First-principles data

(101) surface of α-cristobalite SiO2 with 4.9 Q³ silanols/nm², band of the bend of OH bonded to Si (mixed with the Si-O stretch of OH bonded to Si; motion of the slab's own bonds; 2 modes per cell) at the reacting site before the step O-H* + SiMe3(NEt2) → O-SiMe2(NEt2)* + CH4, cell area 1.6 nm² by DFT-PBEsol (remark: not checked against measurements) -> IR intensity per cell from the dynamic dipole normal to the surface 30 km/mol